formula, case, method, remark, "log10(θ) at adsorption-desorption equilibrium for the intact molecule, 250 °C, reactions ignored"
amorphous SiO2 with 4.1 OH/nm², "(diisopropylamino)silane adsorbed, 1.45 nm² cell, gas at 10 Pa", transition-state theory on rev-vdW-DF2//r2SCAN+rVV10, not checked against measurements; one patch of a glass that a learned potential made; the reference surface relaxed to a lower form; the slab has a lower form, -5.7
amorphous Si3N4 with 4.3×10¹⁴ cm⁻² NH2 and 4.3×10¹⁴ cm⁻² NH, "Hf(NO3)4 adsorbed on a full inhibitor layer of acetylacetone (enol) (bound by Hacac + NH2* → C5H7O2* + NH3; 3.4 per nm²), 1.16 nm² cell, gas at 10 Pa", transition-state theory on r2SCAN+rVV10, not checked against measurements; one patch of a glass that a learned potential made; the slab has a lower form; with estimated vibrations, -1.3
bare W(110), "bis(cyclopentadienyl)dimethylhafnium adsorbed on a full inhibitor layer of butanal (bound by butanal → C4H7O* + ½ H2; 4.0 per nm²), less one molecule per cell,, 1.48 nm² cell, gas at 10 Pa", transition-state theory on optB88-vdW//r2SCAN+rVV10, not checked against measurements; with estimated vibrations, -4.7
amorphous TiO2 with 4.1 OH/nm², "tricarbonyl(trimethylenemethane)ruthenium adsorbed on a full inhibitor layer of trimethoxy(propyl)silane (bound by Si(nPr)(OMe)3 + H* → SiC5H13O2* + CH4O; 2.0 per nm²), 1.46 nm² cell, gas at 10 Pa", transition-state theory on ωB97M-V//r2SCAN+rVV10, not checked against measurements; one patch of a glass that a learned potential made; with estimated vibrations, -7.5
amorphous HfO2 with 6.7 OH/nm², "trichloro(cyclopentadienyl)hafnium adsorbed, 1.19 nm² cell, gas at 10 Pa", transition-state theory on optB88-vdW//r2SCAN+rVV10, not checked against measurements; one patch of a glass that a learned potential made, 0.0
bare ruthenium(0001), "dichlorobis(cyclopentadienyl)hafnium adsorbed on a full inhibitor layer of acetylacetone (enol) (bound by Hacac → C5H7O2* + ½ H2; 2.5 per nm²), less one molecule per cell,, 1.57 nm² cell, gas at 10 Pa", transition-state theory on optB88-vdW//r2SCAN+rVV10, not checked against measurements; with estimated vibrations, -2.8
amorphous Al2O3 with 7.2 OH per nm², "bis(ethylbenzene)molybdenum adsorbed on a full inhibitor layer of (dimethylamino)trimethylsilane (bound by SiMe3(NMe2) + H* → SiC3H9* + C2H7N; 2.7 per nm²), less one molecule per cell,, 1.11 nm² cell, gas at 10 Pa", transition-state theory on r2SCAN+rVV10, not checked against measurements; crowded by its periodic images; one patch of a glass that a learned potential made; the slab has a lower form; with estimated vibrations, -6.2
O-terminated TiN(111) with 1 ML O on the sites of the next N layer and H on 1/3 of the O atoms, "bis(cyclopentadienyl)ruthenium adsorbed, 0.93 nm² cell, gas at 10 Pa", transition-state theory on optB88-vdW//r2SCAN+rVV10, not checked against measurements, -3.8
bare molybdenum(110), "Mo(CO)6 adsorbed on a full inhibitor layer of 1,3-dimethylimidazol-2-ylidene (bound by IMe → C5H7N2* + ½ H2; 2.6 per nm²), 1.54 nm² cell, gas at 10 Pa", transition-state theory on optB88-vdW//r2SCAN+rVV10, "not checked against measurements; the adsorbed precursor has a lower state, perhaps behind a barrier; with estimated vibrations", -6.8
bare copper(111), "(ethylcyclopentadienyl)(pyrrolyl)ruthenium adsorbed, 0.88 nm² cell, gas at 10 Pa", transition-state theory on r2SCAN+rVV10, "a lower, reacted state exists; crowded by its periodic images", -0.1